DFT results

Q: What does r2SCAN shifted to the HSE06 gap give for CaNa6O4 [P6_3mc]?
A: The n_∞ is 1.66, the electronic dielectric constant is 2.77, the refractive index at 589 nm is 1.71, the Δn (long-wavelength limit) is 0.016, the 589 nm birefringence is 0.018 and the Abbe number is 20.

Q: What does r2SCAN shifted to the HSE06 gap give for TbInO3 [P63cm]?
A: The n_∞ is 1.96, the electronic dielectric constant is 3.82, the refractive index at 589 nm is 2.00, the Δn (long-wavelength limit) is 0.014, the 589 nm birefringence is 0.017 and the Abbe number is 28.

Task: estimate the HSE06 result for K-phase NO2SiY [C2/c].
Answer: calculated E_g^dir 5.78 eV and calculated band gap with SOC 5.77 eV

Q: What does r2SCAN give for CoFe2Ga2RhTi2 [P-4m2]?
A: The average Bader volume per Ti atom is 9.0 Å³, the average Bader volume per Fe atom is 13.0 Å³, the average Bader volume per Co atom is 13.8 Å³, the average Bader volume per Rh atom is 17.5 Å³ and the average Bader volume per Ga atom is 12.4 Å³.

Q: What does r2SCAN give for FrInO8S2 [C2/m]?
A: The enthalpy of formation is -1.8 eV atom⁻¹.

Task: estimate the r2SCAN+rVV10 result for Cl5Cs2FGe [I4mm].
Answer: effective hole mass parallel to the ab plane 1.4 mₑ

Task: estimate the r2SCAN+rVV10 result for Sr2AgAs2 [C2/m].
Answer: electric field gradient V_zz at Ag 18.0 ×10²¹ V/m² and asymmetry parameter of the electric field gradient at Ag 0.29

Q: What does r2SCAN give for Au2Mg [Cmcm]?
A: The ε_2 at 0.5 eV excluding the intraband (Drude) term is 57, the ε_2 at 0.75 eV excluding the intraband (Drude) term is 58, the ε_2 at 1 eV excluding the intraband (Drude) term is 37, the ε_2 at 1.25 eV excluding the intraband (Drude) term is 27, the ε_2 at 1.5 eV excluding the intraband (Drude) term is 21 and the ε_2 at 2 eV excluding the intraband (Drude) term is 11.

Task: estimate the r2SCAN+rVV10 result for NbS2BrCl [P-1].
Answer: first-order pressure coefficient of the electronic gap -44.3 meV/GPa, calculated band-gap deformation potential dE_g/d ln V 1.04 eV, calculated change in the smallest direct energy gap per unit volumetric strain 0.98 eV and bulk modulus 23.5 GPa

Task: estimate the r2SCAN result for Cd2Li4PdRh [P-4m2].
Answer: closest Li–Cd contact distance 2.70 Å, closest Rh–Cd contact distance 2.70 Å, shortest Li–Li distance 2.72 Å and closest Li–Pd contact distance 2.74 Å

Task: estimate the r2SCAN+U result for A-site-ordered perovskite Cu3DyFe4O12.
Answer: compression modulus 212 GPa

Q: What does r2SCAN give for NiPu2S5Zr [Cmc2_1]?
A: The average Bader charge of Ni is 0.24 e, the average Bader charge of Pu is 1.75 e, the average Bader charge of Zr is 2.02 e and the average Bader charge of S is -1.15 e.

Q: What does r2SCAN+rVV10 shifted to the HSE06 gap give for C14H11NO2S [P-1]?
A: The optical absorption edge at 1 μm⁻¹ (direct transitions only) is 4.60 eV, the calculated blueshift of the absorption onset from the bandgap is 0.01 eV, the optical absorption edge at 10 μm⁻¹ (direct transitions only) is 4.71 eV, the absorption coefficient at 589 nm from direct transitions is 0.00 per μm and the ideal solar cell efficiency for a 0.5 μm thick absorber with direct absorption only is 0.0 %.

Q: What does r2SCAN+rVV10 give for S3SrTe [P2_12_12_1]?
A: The electric field gradient V_zz at Sr is 4.24 ×10²¹ V/m², the asymmetry parameter of the electric field gradient at Sr is 0.41, the magnitude of C_Q(Sr) is 31.3 MHz, the Sr NQR frequency ν_NQR (highest line) is 5.14 MHz, the electric field gradient V_zz at Te is -28.5 ×10²¹ V/m² and the asymmetry parameter of the electric field gradient at Te is 0.05.

Q: What does r2SCAN+rVV10 give for C4H6CuO6 [P21/c]?
A: The hole band mass in a direction inclined at 10° to [001] is 5.6 mₑ, the hole mass along the b-axis is 10 mₑ and the effective hole mass along a direction tilted 10° from the normal to the b–c plane is 20 mₑ.

Q: What does r2SCAN+rVV10 give for AuRbTe3U [Cmcm]?
A: The U-site μ_spin magnitude (incl. SOC) is 2.09 μ_B.